DFT results

crystal  case  method  remark  log10 of the site-normalized net reaction rate in s⁻¹ at 150 °C, with competing channels neglected  log10 of the site-normalized net reaction rate in s⁻¹ at 250 °C, with competing channels neglected  log10 of the site-normalized net reaction rate in s⁻¹ at 350 °C, with competing channels neglected
clean W(110)  reaction Hf(NMe2)4 → Hf(NMe2)3* + NMe2* (Hf(NMe2)4 = tetrakis(dimethylamido)hafnium) at a full inhibitor layer of pyridine (bound by pyridine → C5H4N* + ½ H2; 4.7 per nm²), 10 Pa gas pressure, 1.48 nm² cell  transition-state theory on rev-vdW-DF2//r2SCAN+rVV10  not checked against measurements; a higher saddle may lie on the way; an unconfirmed saddle; the inhibitors move aside, over an unknown barrier; the product can fall back, so it assumes a further step that takes 1 s; with estimated vibrations  -40.4  -34.9  -32.4
a-Si₃N₄ with an areal density of 4.3 per nm² for NH₂ and 4.3 per nm² for NH  reaction N-H* + HfCp(NMe2)3 → N-Hf(C5H5)(NMe2)2* + HNMe2 (HfCp(NMe2)3 = (cyclopentadienyl)tris(dimethylamido)hafnium) at a full inhibitor layer of CF3COOH (bound by CF3COOH + NH2* → C2O2F3* + NH3; 3.4 per nm²), 10 Pa gas pressure, 1.16 nm² cell  transition-state theory on r2SCAN+rVV10  not checked against measurements; from a constrained structure, not a true saddle; its edge-sharing tetrahedra may be unusually reactive; one patch of a glass that a learned potential made; the slab has a lower form; with estimated vibrations  -24.1  -20.3  -17.7